Computed values

Calculations on a Zn atom (bonded to 4 O; 2.43 Å from the defect) at interstitial H (charge +1; as a hydroxyl; nearest metals Zn at 2.4 Å, Ga at 2.5 Å, Ga at 2.5 Å, In at 2.6 Å and In at 3.0 Å) in low-density amorphous InGaZnO$_{4}$ (5.53 g/cm³) with HSE06 on r²SCAN geometries (remark: such values missed their lab check; a learned potential made the glass) yield a QCC C_Q for Zn-67 of -27.3 MHz.